DFT results

Calculations on tetragonal AuHf₄Rh (P4/mmm) with r2SCAN yield a states at Fermi level with spin-orbit coupling of 0.51 per eV per atom.
Calculations on tetragonal Pt₃Sc₂Y (P4/mmm) with r2SCAN yield a permittivity at 633 nm (ε1) of -6.0 and a permittivity at 633 nm (ε2) of 9.7.